First-principles data

Compound  System  Theory  Remark  Trap depth E_c − E_t (-2/0) [eV]
interstitial O in amorphous InGaZnO4  at a site where it rests at charge 0 as a peroxide ion, with O bonded to Ga at 2.05 Å, and O bonded to In at 2.15 Å, In at 2.21 Å, In at 2.65 Å  HSE06 (relaxed in HSE06)  a learned potential made the glass; not checked against measurements, and a related check on crystals missed; the RPA puts such levels lower in energy; one site in one model  0.76